Formula & Case & Theory & Remark & Initial-state oxygen 1s core-electron binding energy minus its mean value in the film without defects [eV] & Initial-state O 1s core-level shift (CLS) from the same atom's binding energy in the pristine structure [eV] \\
\hline
a-GaZnO (Ga:Zn = 1:1) & O atom (bonded to 1 Ga and 2 Zn; 3.22 Å from the defect) at an O vacancy (charge 0; the missing O was bonded to 2 Ga and 1 Zn; nearest metals Ga at 1.2 Å, Ga at 1.7 Å, Zn at 2.7 Å, Ga at 3.1 Å and Zn at 3.3 Å) & DFT (r2SCAN) & not checked against measurements; a learned potential made the glass; with the core hole its sign may differ & -0.37 & 0.00 \\
a-GaZnO (Ga:Zn = 5:1) & O atom (bonded to 3 Ga; 3.32 Å from the defect) at an O vacancy (charge 0; the missing O was bonded to 3 Ga; nearest metals Ga at 1.5 Å, Ga at 1.7 Å, Ga at 2.4 Å, Ga at 3.1 Å and Ga at 3.4 Å) & DFT (r2SCAN) & not checked against measurements; a learned potential made the glass; with the core hole its sign may differ & 0.33 & -0.26 \\
a-InGaO (In:Ga = 3:1) & O atom (bonded to 2 In and 1 Ga; 3.34 Å from the defect) at an O vacancy (charge +2; the missing O was bonded to 2 In and 1 Ga; nearest metals Ga at 2.1 Å, In at 2.5 Å, In at 2.7 Å, In at 3.1 Å and In at 3.2 Å) & DFT (r2SCAN) & not checked against measurements; a learned potential made the glass; without the cell's charged background, about 0.2 eV higher per unit of positive charge; with the core hole its sign may differ & 0.36 & 0.36 \\
amorphous multicomponent oxide with In, Ga and Zn cations in a mole ratio of 1:1:2 & O atom (bonded to 1 In, 1 Ga and 1 Zn; 3.59 Å from the defect) at an O vacancy (charge 0; the missing O was bonded to 1 Ga and 2 Zn; nearest metals Zn at 1.6 Å, Ga at 1.6 Å, Zn at 2.1 Å, Zn at 3.3 Å and Ga at 3.3 Å) & DFT (r2SCAN) & not checked against measurements; a learned potential made the glass; includes a lasting rearrangement of the glass; with the core hole its sign may differ & -0.03 & -0.25 \\
amorphous In-Ga-Zn oxide (In:Ga:Zn = 5:1:6) & O atom (bonded to 3 In and 1 Zn; 3.97 Å from the defect) at interstitial H (charge -1; as H on metal; nearest metals Zn at 1.6 Å, Zn at 1.7 Å, In at 3.1 Å, In at 3.4 Å and Zn at 3.4 Å) & DFT (r2SCAN) & not checked against measurements; a learned potential made the glass; usually not the lowest form at this charge; includes a lasting rearrangement of the glass; without the cell's charged background, about 0.2 eV higher per unit of positive charge; with the core hole its sign may differ & 0.05 & 0.02 \\
a-InGaO (In:Ga = 1:2) & O atom (bonded to 2 In and 1 Ga; 2.82 Å from the defect) at an O vacancy holding one H (charge +1; as H on metal; the missing O was bonded to 1 In and 2 Ga; nearest metals Ga at 1.7 Å, In at 2.0 Å, Ga at 2.6 Å, Ga at 3.3 Å and In at 3.4 Å) & DFT (r2SCAN) & not checked against measurements; a learned potential made the glass; without the cell's charged background, about 0.2 eV higher per unit of positive charge; with the core hole its sign may differ & -0.29 & 0.00 \\
amorphous multicomponent oxide with In, Ga and Zn cations in a mole ratio of 4:1:1 & O atom (bonded to 1 In, 1 Ga and 1 Zn; 3.55 Å from the defect) at interstitial H (charge -1; as a hydroxyl; nearest metals In at 2.6 Å, In at 2.7 Å, In at 2.7 Å, In at 2.7 Å and In at 2.7 Å) & DFT (r2SCAN) & not checked against measurements; a learned potential made the glass; the structure isn't a minimum in HSE06; it may ionize in a larger cell; metals trap two of the electrons, and in HSE06 such forms are almost never as stable as charge +1; without the cell's charged background, about 0.2 eV higher per unit of positive charge; with the core hole its sign may differ & 0.38 & 0.04 \\
amorphous In-Zn oxide (In:Zn = 2:1) & O atom (bonded to 3 In; 3.64 Å from the defect) at interstitial H (charge +1; as a hydroxyl; nearest metals Zn at 2.4 Å, In at 2.6 Å, In at 2.8 Å, In at 2.8 Å and In at 3.4 Å) & DFT (r2SCAN) & not checked against measurements; a learned potential made the glass; includes a lasting rearrangement of the glass; without the cell's charged background, about 0.2 eV higher per unit of positive charge; with the core hole its sign may differ & 0.07 & 0.17 \\
amorphous In-Ga-Zn oxide (In:Ga:Zn = 3:1:1) & O atom (bonded to 3 In and 1 Zn; 2.74 Å from the defect) at an O vacancy (charge 0; the missing O was bonded to 2 In and 1 Ga; nearest metals In at 1.6 Å, Ga at 1.7 Å, In at 2.2 Å, In at 3.1 Å and Zn at 3.5 Å) & DFT (r2SCAN) & not checked against measurements; a learned potential made the glass; with the core hole its sign may differ & -0.10 & -0.17 \\
a-GaZnO (Ga:Zn = 1:5) & O atom (bonded to 4 Zn; 2.69 Å from the defect) at interstitial H (charge -1; as a hydroxyl; nearest metals Zn at 2.4 Å, Zn at 2.6 Å, Zn at 2.7 Å, Zn at 2.7 Å and Zn at 2.7 Å) & DFT (r2SCAN) & not checked against measurements; a learned potential made the glass; metals trap two of the electrons, and in HSE06 such forms are almost never as stable as charge +1; includes a lasting rearrangement of the glass; without the cell's charged background, about 0.2 eV higher per unit of positive charge; with the core hole its sign may differ & -0.14 & -0.06 \\
amorphous multicomponent oxide with In, Ga and Zn cations in a mole ratio of 1:3:2 & O atom (bonded to 1 In and 3 Ga; to 1 In and 2 Ga without the defect; 3.54 Å from the defect) at an O vacancy holding two H (charge +2; as one H on metal and a hydroxyl; the missing O was bonded to 1 Ga and 3 Zn; nearest metals Zn at 1.8 Å, Zn at 1.9 Å, Ga at 2.2 Å, Zn at 2.9 Å and Ga at 3.3 Å) & DFT (r2SCAN) & not checked against measurements; a learned potential made the glass; without the cell's charged background, about 0.2 eV higher per unit of positive charge; with the core hole its sign may differ & 0.48 & 0.47 \\
a-GaZnO (Ga:Zn = 2:1) & O atom (bonded to 3 Ga; 3.61 Å from the defect) at an O vacancy with two H 3.4 and 5.8 Å away (charge +2; as one H on metal and a hydroxyl; the missing O was bonded to 2 Ga and 1 Zn; the metals nearest to the vacant site are Ga at 1.7 Å, Ga at 2.0 Å, Zn at 2.2 Å, Ga at 3.3 Å and Zn at 3.4 Å) & DFT (r2SCAN) & not checked against measurements; a learned potential made the glass; includes a lasting rearrangement of the glass; without the cell's charged background, about 0.2 eV higher per unit of positive charge; with the core hole its sign may differ & 0.10 & 0.22 \\
amorphous In-Ga-Zn oxide (In:Ga:Zn = 1:4:1) & O atom (bonded to 2 Ga and 1 Zn; to 3 Ga and 1 Zn without the defect; 3.37 Å from the defect) at an O vacancy holding one H (charge -1; as H on metal; the missing O was bonded to 1 In, 2 Ga and 1 Zn; nearest metals Ga at 1.7 Å, Zn at 2.1 Å, In at 2.3 Å, Ga at 2.6 Å and Ga at 3.4 Å) & DFT (r2SCAN) & not checked against measurements; a learned potential made the glass; metals trap two of the electrons, and in HSE06 such forms are almost never as stable as charge +1; includes a lasting rearrangement of the glass; without the cell's charged background, about 0.2 eV higher per unit of positive charge; with the core hole its sign may differ & -0.73 & -0.58 \\
amorphous In-Zn oxide (In:Zn = 1:3) & O atom (bonded to 2 In and 1 Zn; 3.81 Å from the defect) at interstitial H (charge -1; as a hydroxyl; nearest metals Zn at 2.3 Å, Zn at 2.4 Å, Zn at 2.4 Å, In at 2.7 Å and Zn at 2.8 Å) & DFT (r2SCAN) & not checked against measurements; a learned potential made the glass; it may ionize in a larger cell; metals trap two of the electrons, and in HSE06 such forms are almost never as stable as charge +1; includes a lasting rearrangement of the glass; without the cell's charged background, about 0.2 eV higher per unit of positive charge; with the core hole its sign may differ & -0.01 & -0.04 \\
amorphous In-Ga-Zn oxide (In:Ga:Zn = 3:2:1) & O atom (bonded to 2 In and 1 Zn; 3.25 Å from the defect) at interstitial H (charge -1; as a hydroxyl; nearest metals Ga at 2.4 Å, In at 2.8 Å, Zn at 2.9 Å, Zn at 3.0 Å and Ga at 3.6 Å) & DFT (r2SCAN) & not checked against measurements; a learned potential made the glass; it may ionize in a larger cell; metals trap two of the electrons, and in HSE06 such forms are almost never as stable as charge +1; includes a lasting rearrangement of the glass; without the cell's charged background, about 0.2 eV higher per unit of positive charge; with the core hole its sign may differ & -0.10 & 0.10 \\
amorphous multicomponent oxide with In, Ga and Zn cations in a mole ratio of 2:3:1 & O atom (bonded to 2 Ga and 2 Zn; to 1 In, 2 Ga and 1 Zn without the defect; 3.68 Å from the defect) at an O vacancy holding one H (charge -1; as H on metal; the missing O was bonded to 2 In, 1 Ga and 1 Zn; nearest metals In at 1.7 Å, Zn at 2.2 Å, Ga at 2.3 Å, In at 3.1 Å and Ga at 3.4 Å) & DFT (r2SCAN) & not checked against measurements; a learned potential made the glass; it may ionize in a larger cell; metals trap two of the electrons, and in HSE06 such forms are almost never as stable as charge +1; without the cell's charged background, about 0.2 eV higher per unit of positive charge; with the core hole its sign may differ & -0.37 & 0.25 \\
a-InGaO (In:Ga = 2:1) & O atom (bonded to 1 In and 2 Ga; 3.24 Å from the defect) at an O vacancy (charge 0; the missing O was bonded to 1 In and 2 Ga; nearest metals In at 1.8 Å, Ga at 1.8 Å, Ga at 2.7 Å, Ga at 3.0 Å and In at 3.6 Å) & DFT (r2SCAN) & not checked against measurements; a learned potential made the glass; the structure isn't a minimum in HSE06; it may ionize in a larger cell; with the core hole its sign may differ & -0.94 & -0.38 \\
a-InGaO (In:Ga = 1:1) & O atom (bonded to 2 In and 1 Ga; 2.97 Å from the defect) (the lower in shift of 2 such) at an O vacancy (charge +2; the missing O was bonded to 1 In and 2 Ga; nearest metals Ga at 1.7 Å, Ga at 1.8 Å, In at 2.1 Å, Ga at 2.9 Å and Ga at 3.2 Å) & DFT (r2SCAN) & not checked against measurements; a learned potential made the glass; includes a lasting rearrangement of the glass; without the cell's charged background, about 0.2 eV higher per unit of positive charge; with the core hole its sign may differ & -0.39 & 0.05 \\
amorphous multicomponent oxide with In, Ga and Zn cations in a mole ratio of 2:1:2 & O atom (neighbours Zn at 1.92 Å (which has 4 O), Zn at 2.00 Å (4 O), In at 2.09 Å (5 O), Zn at 2.50 Å (4 O); 3.13 Å from the defect) at interstitial H (charge -1; as H on metal; nearest metals Zn at 1.6 Å, Ga at 2.9 Å, In at 3.0 Å, Zn at 3.0 Å and In at 3.5 Å) & DFT (r2SCAN) & not checked against measurements; a learned potential made the glass; usually not the lowest form at this charge; without the cell's charged background, about 0.2 eV higher per unit of positive charge; with the core hole its sign may differ & -0.08 & -0.56 \\
a-InZnO (In:Zn = 1:2) & O atom (bonded to 1 In and 3 Zn; 3.47 Å from the defect) at interstitial H (charge -1; as H on metal; nearest metals Zn at 1.6 Å, In at 2.2 Å, Zn at 2.4 Å, Zn at 3.1 Å and In at 3.3 Å) & DFT (r2SCAN) & not checked against measurements; a learned potential made the glass; usually not the lowest form at this charge; without the cell's charged background, about 0.2 eV higher per unit of positive charge; with the core hole its sign may differ & 0.43 & -0.07 \\
amorphous In-Ga oxide (In:Ga = 1:5) & O atom (bonded to 1 In and 2 Ga; 3.33 Å from the defect) at interstitial H (charge +1; as a hydroxyl; nearest metals Ga at 2.3 Å, In at 2.6 Å, Ga at 2.7 Å, In at 2.9 Å and In at 2.9 Å) & DFT (r2SCAN) & not checked against measurements; a learned potential made the glass; without the cell's charged background, about 0.2 eV higher per unit of positive charge; with the core hole its sign may differ & 0.54 & 0.16 \\
a-InZnO (In:Zn = 5:1) & O atom (bonded to 3 In; 2.81 Å from the defect) at interstitial H (charge -1; as H on metal; nearest metals In at 1.9 Å, In at 2.0 Å, In at 2.8 Å, Zn at 3.0 Å and In at 3.2 Å) & DFT (r2SCAN) & not checked against measurements; a learned potential made the glass; usually not the lowest form at this charge; includes a lasting rearrangement of the glass; without the cell's charged background, about 0.2 eV higher per unit of positive charge; with the core hole its sign may differ & -0.03 & -0.03 \\
amorphous multicomponent oxide with In, Ga and Zn cations in a mole ratio of 1:3:6 & O atom (bonded to 2 Ga and 1 Zn; 4.00 Å from the defect) at an O vacancy holding one H (charge +1; as H on metal; the missing O was bonded to 1 Ga and 3 Zn; nearest metals Zn at 1.6 Å, Ga at 2.3 Å, Zn at 2.5 Å, Ga at 3.0 Å and Zn at 3.2 Å) & DFT (r2SCAN) & not checked against measurements; a learned potential made the glass; without the cell's charged background, about 0.2 eV higher per unit of positive charge; with the core hole its sign may differ & -0.05 & 0.06 \\
amorphous multicomponent oxide with In, Ga and Zn cations in a mole ratio of 4:2:3 & O atom (bonded to 2 In and 2 Zn; 2.70 Å from the defect) at an O vacancy holding one H (charge -1; as H on metal; the missing O was bonded to 2 In and 2 Zn; nearest metals In at 1.7 Å, In at 2.1 Å, Zn at 2.3 Å, Zn at 2.3 Å and In at 3.2 Å) & DFT (r2SCAN) & not checked against measurements; a learned potential made the glass; metals trap two of the electrons, and in HSE06 such forms are almost never as stable as charge +1; without the cell's charged background, about 0.2 eV higher per unit of positive charge; with the core hole its sign may differ & 0.29 & 0.03 \\
InGaZnO4 (amorphous) & O atom (bonded to 2 In and 2 Zn; 3.68 Å from the defect) at an O vacancy with one H 3.5 Å away (charge -1; as H on metal; the missing O was bonded to 3 In and 1 Zn; the metals nearest to the vacant site are Zn at 1.5 Å, Zn at 1.7 Å, Zn at 1.8 Å, Zn at 2.4 Å and Zn at 3.2 Å) & DFT (r2SCAN) & not checked against measurements; a learned potential made the glass; metals trap two of the electrons, and in HSE06 such forms are almost never as stable as charge +1; includes a lasting rearrangement of the glass; without the cell's charged background, about 0.2 eV higher per unit of positive charge; with the core hole its sign may differ & -0.09 & -0.20 \\
amorphous Ga2O3 & O atom (bonded to 3 Ga; 3.32 Å from the defect) at an O vacancy with one H 3.0 Å away (charge -1; as H on metal; the missing O was bonded to 3 Ga; the metals nearest to the vacant site are Ga at 1.5 Å, Ga at 1.8 Å, Ga at 2.3 Å, Ga at 3.2 Å and Ga at 3.5 Å) & DFT (r2SCAN) & not checked against measurements; a learned potential made the glass; metals trap two of the electrons; without the cell's charged background, about 0.2 eV higher per unit of positive charge; with the core hole its sign may differ & 0.56 & 0.30 \\
amorphous multicomponent oxide with In, Ga and Zn cations in a mole ratio of 2:1:3 & O atom (bonded to 2 In and 2 Zn; 3.32 Å from the defect) at an O vacancy holding one H (charge -1; as H on metal; the missing O was bonded to 2 In and 2 Zn; nearest metals Zn at 1.5 Å, In at 1.7 Å, Zn at 2.1 Å, In at 2.5 Å and In at 3.5 Å) & DFT (r2SCAN) & not checked against measurements; a learned potential made the glass; it may ionize in a larger cell; metals trap two of the electrons, and in HSE06 such forms are almost never as stable as charge +1; without the cell's charged background, about 0.2 eV higher per unit of positive charge; with the core hole its sign may differ & -0.07 & -0.08 \\
amorphous multicomponent oxide with In, Ga and Zn cations in a mole ratio of 1:1:4 & O atom (neighbours Zn at 1.96 Å (which has 4 O), Zn at 1.99 Å (3 O), In at 2.11 Å (5 O), In at 2.46 Å (6 O); 3.05 Å from the defect) at interstitial H (charge -1; as H on metal; nearest metals Zn at 1.6 Å, Zn at 1.7 Å, Ga at 3.0 Å, Ga at 3.1 Å and Zn at 3.6 Å) & DFT (r2SCAN) & not checked against measurements; a learned potential made the glass; usually not the lowest form at this charge; without the cell's charged background, about 0.2 eV higher per unit of positive charge; with the core hole its sign may differ & -0.07 & 0.27 \\
a-GaZnO (Ga:Zn = 1:2) & O atom (bonded to 1 Ga and 3 Zn; 2.55 Å from the defect) at an O vacancy (charge +2; the missing O was bonded to 1 Ga and 3 Zn; nearest metals Ga at 2.1 Å, Zn at 2.4 Å, Zn at 2.4 Å, Zn at 2.6 Å and Zn at 3.3 Å) & DFT (r2SCAN) & not checked against measurements; a learned potential made the glass; includes a lasting rearrangement of the glass; without the cell's charged background, about 0.2 eV higher per unit of positive charge; with the core hole its sign may differ & 0.81 & 0.30 \\
amorphous multicomponent oxide with In, Ga and Zn cations in a mole ratio of 1:2:1 & O atom (neighbours Ga at 1.80 Å (which has 5 O), In at 2.13 Å (5 O), In at 2.25 Å (4 O); 3.41 Å from the defect) at an O vacancy with one H 3.9 Å away (charge -1; as H on metal; the missing O was bonded to 2 Ga and 1 Zn; the metals nearest to the vacant site are Ga at 1.3 Å, Ga at 2.1 Å, In at 2.1 Å, Ga at 3.3 Å and Ga at 3.4 Å) & DFT (r2SCAN) & not checked against measurements; a learned potential made the glass; metals trap two of the electrons, and in HSE06 such forms are almost never as stable as charge +1; without the cell's charged background, about 0.2 eV higher per unit of positive charge; with the core hole its sign may differ & -0.82 & -0.49 \\
amorphous multicomponent oxide with In, Ga and Zn cations in a mole ratio of 5:1:3 & O atom (bonded to 4 In; 2.97 Å from the defect) at an O vacancy holding one H (charge -1; as H on metal; the missing O was bonded to 3 In and 1 Zn; nearest metals In at 1.6 Å, In at 2.0 Å, Zn at 2.1 Å, In at 2.7 Å and In at 3.4 Å) & DFT (r2SCAN) & not checked against measurements; a learned potential made the glass; it may ionize in a larger cell; metals trap two of the electrons, and in HSE06 such forms are almost never as stable as charge +1; without the cell's charged background, about 0.2 eV higher per unit of positive charge; with the core hole its sign may differ & 0.21 & 0.08 \\
a-InZnO (In:Zn = 1:5) & O atom (neighbours Zn at 1.94 Å (which has 3 O), Zn at 2.01 Å (4 O), Zn at 2.01 Å (5 O), Zn at 2.04 Å (4 O); 3.33 Å from the defect) at interstitial H (charge -1; as H on metal; nearest metals Zn at 1.7 Å, Zn at 1.7 Å, Zn at 2.6 Å, In at 2.6 Å and In at 3.3 Å) & DFT (r2SCAN) & not checked against measurements; a learned potential made the glass; usually not the lowest form at this charge; without the cell's charged background, about 0.2 eV higher per unit of positive charge; with the core hole its sign may differ & 0.26 & 0.46 \\